{"formula": "DyFeSi", "sg": "No. 129", "case": "compare: mixture", "xc": "DFT-PBEsol", "remark": "4f moments left out", "maximum local magnetic moment (PBEsol) [Bohr magnetons]": 0.00}